First-principles data

We ran GGA-PBEsol on Mn_4 on clean ZrN(100) (lowest-energy geometry found, no chemical reaction with the support) (remark: the same calculation in r2SCAN+rVV10 missed its lab check) and found that its E_b = [n E_adatom/slab − E_cluster/slab − (n − 1) E_slab]/n is 0.82 eV, its detachment energy of one atom to an isolated adatom is 1.49 eV, its E_b = (E_slab + n E_atom − E_cluster/slab)/n is 3.12 eV and its energy to split into supported clusters of 2 and 2 atoms is 1.25 eV.
When an H interstitial near the Al2O3/In0.5Ga0.5As(110) interface (8.0 Å into the In0.5Ga0.5As from interface 2, the lower (110) face of In0.5Ga0.5As against Al2O3, bonded to 1 As at charge +1, bonded to 1 Ga at charge -1) is calculated with HSE (remark: one site in one model; its depth differs with its charge), the M_tot (spin) for charge state -1 is 0.00 μ_B, the minimum bond length at the H atom (H–Ga bond), charge state -1 is 1.646 angstrom and the net atomic charge on the H atom from IAO population analysis, charge state -1 is -0.18 e.
We ran RPBE//rev-vdW-DF2 on the reaction Ru(EtCp)2* → Ru(cyclo[C(CH2CH3)CCHCHCH])(EtCp)* + H* on Ru(10-15) precovered with 5.9 NH per nm² (1.69 nm² cell) (remark: the layer rearranges into a higher form than its reference, and a lower one may exist; the search may have missed a lower arrangement of the layer; the barrier may be too low, as DFT didn't follow the whole path) and found that its E_a,app (from the gas-phase reactant) is 2.14 eV and its ΔΔE_TS (covered − clean, each vs. gas phase) is 1.83 eV.
We ran HSE06-D3(BJ)//r²SCAN+rVV10 on the reaction O-Ti(NMe2)3* + H2O → O-Ti(NMe2)2(OH)* + HNMe2 (co-reactant's ligand exchange; following O-H* + Ti(NMe2)4 → O-Ti(NMe2)3* + HNMe2; the grafted Ti is bonded to two O of the surface) on amorphous InGaZnO4 surface bearing 6.9 OH groups per nm² (slab model with a 1.16 nm² lateral cell) (remark: r2SCAN+rVV10 missed its lab check on barriers; a higher saddle may lie on the way; one patch of a glass that a learned potential made; the path ends above the lowest product, and the step's own rise may be far lower) and found that its overall activation energy, largest rise from any state to a later one, with desorption included is 1.01 eV.
We ran r²SCAN on CdTe in F-43m (under uniaxial strain perpendicular to (100), in-plane lattice parameters fixed) and found that its relative change in volume ΔV/V_0 under 1.2% tensile strain is 1.2 %, its relative change in volume ΔV/V_0 under 3% tensile strain is 3.0 %, its relative change in volume ΔV/V_0 under 6% tensile strain is 6.0 %, its relative change in volume ΔV/V_0 under 9% tensile strain is 9.0 %, its relative change in volume ΔV/V_0 under 12% tensile strain is 12.0 % and its relative change in volume ΔV/V_0 under 15% tensile strain is 15.0 %.
We ran r²SCAN on the (Si_C–B_C) defect complex in 4H-SiC in P63mc (most stable configuration of each charge state) (remark: not checked against measurements) and found that its charge-state transition level (0/+) referenced to the VBM is 0.65 eV, its ∂(ε(+1/0) − E_VBM)/∂P is 11 meV/GPa and its pressure coefficient of E_C − ε(+1/0) is -8 meV/GPa.
We ran ωB97X-D3(BJ) on the transition state of the gas-phase oxidative addition Ru(chd)(CO)2 + PH3 → RuH(PH2)(chd)(CO)2 (singlet path, step 2 of 2; chd: 1,3-cyclohexadiene) and found that its absolute frequency of the imaginary mode is 281 cm^-1 and its Hirshfeld fragment charge (first reactant) is 0.18 e.
We ran r²SCAN+rVV10 on a B atom (bonded to 3 C, and to O of the surface) of intact adsorbed BMe3 on amorphous HfO2 with 6.7 OH per nm² (coverage 0.84 per nm²) (remark: one small patch, and a learned potential made the glass) and found that its minimum B–C bond length is 1.61 angstrom, its longest B-C bond distance is 1.62 angstrom, its B–O bond length to the surface is 1.65 angstrom and its z coordinate relative to the highest non-hydrogen atom of the slab without adsorbate is 0.1 angstrom.
When diffusion of interstitial F in Re in P63/mmc (F in 4-fold Re coordination at the rate-determining saddle point for three-dimensional diffusion) is calculated with r²SCAN, the ħω of F (softer of two modes perpendicular to the path, fixed host) is 58 meV and the vibrational quantum of F for the higher of two modes orthogonal to the reaction coordinate (rigid host) is 71 meV.
When the monoclinic β polymorph of Ga2O3 (C2/m) with Ga-site Te doping (site fraction 4.17%, dopant density 1.6×10²¹/cm³) (ordered array of neutral impurities, 6 nearest-neighbor O, pure host's r2SCAN lattice, local symmetry C_s, spin-orbit coupling neglected) is calculated with TASK on r²SCAN geometries (remark: not checked against measurements; another form is close in energy, and other methods may prefer it), the mean energy of the majority-spin Te p level in the conduction band (above the valence band edge) is 6.26 eV, the bottom of the majority-spin Te p level in the conduction band (above the valence band edge) is 5.76 eV, the top of the majority-spin Te p level in the conduction band (above the valence band edge) is 6.98 eV, the filling of the majority-spin Te p level in the conduction band is 0.0 % and the share on Te of the majority-spin Te p level in the conduction band is 39 %.
We ran LDA on r²SCAN+rVV10 geometries on a shorted capacitor of polar (Pca21) Hf0.5Zr0.5O2 (001) between Ta-ended TaN(111) electrodes (8 cation planes thick, ordered alloy, rock-salt TaN strained to fit the film, abrupt single-domain model, polarization counted from cubic fluorite, with 1/2 O removed and 1/2 F added for each outermost cation at its top interface, at the bottom electrode) (remark: the same calculation in r2SCAN+rVV10 missed its lab check; an electrode reconstructed; includes any change in the interface's bonding) and found that its ΔΦ_B for electrons (P away from electrode − P toward electrode) is -0.83 eV.
When the dissociation of adsorbed CoH(PF3)2 into adsorbed Co(PF3)2 and H on the Co/Si-terminated CoSi2(110) surface is calculated with harmonic transition-state theory on r²SCAN+rVV10//rev-vdW-DF2 (remark: the same calculation in rev-vdW-DF2 missed its lab check on barriers), the log10 of the forward rate constant in s⁻¹ at 200 °C is 9.2, the log10 of the forward rate constant in s⁻¹ at 300 °C is 9.9, the log10 of the forward rate constant in s⁻¹ at 400 °C is 10.4 and the log10(k_rev/s⁻¹) at 300 °C, per site at unit coverages is 10.4.
We ran ωB97M-V/SMD//B3LYP-D4 with 12 explicit outer waters on [Ru(NO3)2(OH)(H2O)3] in aqueous solution (octahedral, doublet, ligand bound by 2 O; ligand, in any protonation state: nitrate) and found that its total charge on the outer waters from IAO population analysis is 0.15 e.
We ran HSE06 at r²SCAN's lattice on Be on Ga's site in CuAu-I ordered InGaAs2 in P-4m2 (In and Ga in alternate (001) planes (the real alloy is mostly random), charge -1, D2d symmetry) and found that its average Be–As bond length (4 bonds of the defect Be, 64-site supercell, single k-point) is 2.324 angstrom.
We ran DD-PBE0 on HSE06 geometries on the (v_Mg–N_O) defect complex in rock-salt MgO (charge 0, spin 1/2, about Cs symmetry, nucleus: Mg with 5 O at 2.03 to 2.16 Å and 1 N at 2.21 Å, 2.21 Å from the atom with the most spin, mean of 2 alike) (remark: this charge is never the stable one; the isotropic part lacks core polarization) and found that its isotropic hyperfine constant a(²⁵Mg) is 2.87 MHz and its anisotropic ²⁵Mg hyperfine coupling constant b (A∥ = a + 2b) is -0.14 MHz.
We ran G0W0@ωB97X-D3(BJ)//ωB97X-D3(BJ) on gaseous IrHCl3 (name: trichlorohydridoiridium) (remark: not checked against measurements) and found that its binding energy of occupied level 7 counted down from the HOMO, degenerate levels counted once is 12.1 eV, its binding energy of occupied level 8 counted down from the HOMO, degenerate levels counted once is 12.5 eV, its binding energy of occupied level 9 counted down from the HOMO, degenerate levels counted once is 12.7 eV, its binding energy of occupied level 10 counted down from the HOMO, degenerate levels counted once is 13.0 eV, its binding energy of occupied level 11 counted down from the HOMO, degenerate levels counted once is 13.6 eV and its binding energy of occupied level 12 counted down from the HOMO, degenerate levels counted once is 13.9 eV.